compound, system, functional, remark, result
gas-phase ligand exchange Rh(EtCp)(CO)2 + AlH3 → RhH(CO)2 + AlH2(EtCp), -, ωB97M-V//ωB97X-D3(BJ), -, ratio of the Eckart tunneling-corrected to the uncorrected rate constant for the highest TS at 100 °C 1; ratio of the Eckart tunneling-corrected to the uncorrected rate constant for the highest TS at 200 °C 1; ratio of the Eckart tunneling-corrected to the uncorrected rate constant for the highest TS at 300 °C 1; ratio of the Eckart tunneling-corrected to the uncorrected rate constant for the highest TS at 400 °C 1
protonolysis reaction WF4I2(g) + HI(g) → WF3I3(g) + HF(g), -, ωB97M-V//ωB97X-D3(BJ), -, ratio of the Eckart tunneling-corrected to the uncorrected rate constant for the highest TS at 100 °C 1.8; ratio of the Eckart tunneling-corrected to the uncorrected rate constant for the highest TS at 200 °C 1.4; ratio of the Eckart tunneling-corrected to the uncorrected rate constant for the highest TS at 300 °C 1.3; ratio of the Eckart tunneling-corrected to the uncorrected rate constant for the highest TS at 400 °C 1.2
the gas-phase abstraction Co(acac)2 + NH2 → Co(CH3C(O)CHC(CH2)O)(acac) + NH3, acac: acetylacetonate, ωB97M-V//ωB97X-D3(BJ), -, ratio of the Eckart tunneling-corrected to the uncorrected rate constant for the highest TS at 100 °C 8; ratio of the Eckart tunneling-corrected to the uncorrected rate constant for the highest TS at 200 °C 3.5; ratio of the Eckart tunneling-corrected to the uncorrected rate constant for the highest TS at 300 °C 2.4; ratio of the Eckart tunneling-corrected to the uncorrected rate constant for the highest TS at 400 °C 1.9
ligand redistribution PtH(CH3)(CO)2(g) + BH3(g) → PtH2(CO)2(g) + BH2CH3(g), -, ωB97M-V//ωB97X-D3(BJ), -, ratio of the Eckart tunneling-corrected to the uncorrected rate constant for the highest TS at 100 °C 1; ratio of the Eckart tunneling-corrected to the uncorrected rate constant for the highest TS at 200 °C 1; ratio of the Eckart tunneling-corrected to the uncorrected rate constant for the highest TS at 300 °C 1; ratio of the Eckart tunneling-corrected to the uncorrected rate constant for the highest TS at 400 °C 1
the gas-phase oxidative addition Rh(C2H4)2(acac) + N2H4 → Rh(C2H4)2(acac)(NH2)2, acac: acetylacetonate, ωB97M-V//ωB97X-D3(BJ), spin-contaminated, ratio of the Eckart tunneling-corrected to the uncorrected rate constant for the highest TS at 100 °C 1.3; ratio of the Eckart tunneling-corrected to the uncorrected rate constant for the highest TS at 200 °C 1.2; ratio of the Eckart tunneling-corrected to the uncorrected rate constant for the highest TS at 300 °C 1.1; ratio of the Eckart tunneling-corrected to the uncorrected rate constant for the highest TS at 400 °C 1.1
protonolysis reaction SiCl(CH3)3(g) + PH3(g) → CH3Si(CH3)2PH2(g) + HCl(g), -, ωB97M-V//ωB97X-D3(BJ), -, ratio of the Eckart tunneling-corrected to the uncorrected rate constant for the highest TS at 100 °C 1.3; ratio of the Eckart tunneling-corrected to the uncorrected rate constant for the highest TS at 200 °C 1.2; ratio of the Eckart tunneling-corrected to the uncorrected rate constant for the highest TS at 300 °C 1.1; ratio of the Eckart tunneling-corrected to the uncorrected rate constant for the highest TS at 400 °C 1.1
ligand redistribution TaBr5(g) + GeH4(g) → TaHBr4(g) + GeH3Br(g), -, ωB97M-V//ωB97X-D3(BJ), -, ratio of the Eckart tunneling-corrected to the uncorrected rate constant for the highest TS at 100 °C 1; ratio of the Eckart tunneling-corrected to the uncorrected rate constant for the highest TS at 200 °C 1; ratio of the Eckart tunneling-corrected to the uncorrected rate constant for the highest TS at 300 °C 1; ratio of the Eckart tunneling-corrected to the uncorrected rate constant for the highest TS at 400 °C 1
"gas-phase conversion of the N,N'-dimethylacetamidinate complex Ir(Me-amd)(CO)2 to IrH(Me-amd)(SiHCl2)(CO)2 by oxidative addition of SiH2Cl2", "Me-amd: N,N'-dimethylacetamidinate", ωB97M-V//ωB97X-D3(BJ), -, ratio of the Eckart tunneling-corrected to the uncorrected rate constant for the highest TS at 100 °C 1; ratio of the Eckart tunneling-corrected to the uncorrected rate constant for the highest TS at 200 °C 1; ratio of the Eckart tunneling-corrected to the uncorrected rate constant for the highest TS at 300 °C 1; ratio of the Eckart tunneling-corrected to the uncorrected rate constant for the highest TS at 400 °C 1
ligand redistribution TaH2(CH3)Cl2(g) + SiH4(g) → TaH3Cl2(g) + SiH3CH3(g), -, ωB97M-V//ωB97X-D3(BJ), -, ratio of the Eckart tunneling-corrected to the uncorrected rate constant for the highest TS at 100 °C 1; ratio of the Eckart tunneling-corrected to the uncorrected rate constant for the highest TS at 200 °C 1; ratio of the Eckart tunneling-corrected to the uncorrected rate constant for the highest TS at 300 °C 1; ratio of the Eckart tunneling-corrected to the uncorrected rate constant for the highest TS at 400 °C 1
bimolecular oxidative-addition reaction between RhCl(PF3)(g) and H2S(g) producing RhH(SH)Cl(PF3)(g), -, ωB97M-V//ωB97X-D3(BJ), -, "ratio of the Eckart tunneling-corrected to the uncorrected rate constant at 100 °C (highest TS, singlet pathway) 1; ratio of the Eckart tunneling-corrected to the uncorrected rate constant at 200 °C (highest TS, singlet pathway) 1; ratio of the Eckart tunneling-corrected to the uncorrected rate constant at 300 °C (highest TS, singlet pathway) 1; ratio of the Eckart tunneling-corrected to the uncorrected rate constant at 400 °C (highest TS, singlet pathway) 1"
gas-phase conversion of PtCl2(CO)2 to Pt(SiCl3)Cl(CO)2 via silylation by Si2Cl6 with release of SiCl4, -, ωB97M-V//ωB97X-D3(BJ), -, ratio of the Eckart tunneling-corrected to the uncorrected rate constant for the highest TS at 100 °C 1; ratio of the Eckart tunneling-corrected to the uncorrected rate constant for the highest TS at 200 °C 1; ratio of the Eckart tunneling-corrected to the uncorrected rate constant for the highest TS at 300 °C 1; ratio of the Eckart tunneling-corrected to the uncorrected rate constant for the highest TS at 400 °C 1
the gas-phase oxidative addition Ir(Me-amd)(CO) + CH3OH → IrH(Me-amd)(CH3O)(CO), "Me-amd: N,N'-dimethylacetamidinate", ωB97M-V//ωB97X-D3(BJ), -, ratio of the Eckart tunneling-corrected to the uncorrected rate constant for the highest TS at 100 °C 1; ratio of the Eckart tunneling-corrected to the uncorrected rate constant for the highest TS at 200 °C 1; ratio of the Eckart tunneling-corrected to the uncorrected rate constant for the highest TS at 300 °C 1; ratio of the Eckart tunneling-corrected to the uncorrected rate constant for the highest TS at 400 °C 1
the gas-phase ligand exchange IrCl(CO)3 + SiH(CH3)3 → IrH(CO)3 + SiCl(CH3)3, -, ωB97M-V//ωB97X-D3(BJ), -, ratio of the Eckart tunneling-corrected to the uncorrected rate constant for the highest TS at 100 °C 1; ratio of the Eckart tunneling-corrected to the uncorrected rate constant for the highest TS at 200 °C 1; ratio of the Eckart tunneling-corrected to the uncorrected rate constant for the highest TS at 300 °C 1; ratio of the Eckart tunneling-corrected to the uncorrected rate constant for the highest TS at 400 °C 1
bimolecular oxidative-addition reaction between Ru(C6H6)(g) and HF(g) producing RuH(C6H6)F(g), -, ωB97M-V//ωB97X-D3(BJ) (ωB97X-V for some structures), -, "Eckart tunnelling correction κ (triplet path, highest transition state, 100 °C) 2.1; Eckart tunnelling correction κ (triplet path, highest transition state, 200 °C) 1.6; Eckart tunnelling correction κ (triplet path, highest transition state, 300 °C) 1.4; Eckart tunnelling correction κ (triplet path, highest transition state, 400 °C) 1.2"
"vapor-phase protonolysis of Ir(acac)(cod) with H2O2, yielding Ir(OOH)(cod) + 4-hydroxypent-3-en-2-one", "Hacac: acetylacetone (enol), acac: acetylacetonate, cod: 1,5-cyclooctadiene", ωB97M-V//ωB97X-D3(BJ), -, ratio of the Eckart tunneling-corrected to the uncorrected rate constant for the highest TS at 100 °C 1; ratio of the Eckart tunneling-corrected to the uncorrected rate constant for the highest TS at 200 °C 1; ratio of the Eckart tunneling-corrected to the uncorrected rate constant for the highest TS at 300 °C 1; ratio of the Eckart tunneling-corrected to the uncorrected rate constant for the highest TS at 400 °C 1
gas-phase conversion of Ti(CH3)Cl3 to Ti(SiHCl2)(CH3)Cl2 via silylation by SiH2Cl2 with release of HCl, -, ωB97M-V//ωB97X-D3(BJ), -, ratio of the Eckart tunneling-corrected to the uncorrected rate constant for the highest TS at 100 °C 1.1; ratio of the Eckart tunneling-corrected to the uncorrected rate constant for the highest TS at 200 °C 1.1; ratio of the Eckart tunneling-corrected to the uncorrected rate constant for the highest TS at 300 °C 1; ratio of the Eckart tunneling-corrected to the uncorrected rate constant for the highest TS at 400 °C 1